Simulation summary

MgIr3 (Imm2), at 6 GPa / DFT-PBEsol / softest optical mode frequency at q = 0 (negative if unstable): 124.0 1/cm
MoHf2C3 (P3m1) / PET-OMat-S (machine-learned potential) / softest optical mode frequency at q = 0 (negative if unstable): 59.12 1/cm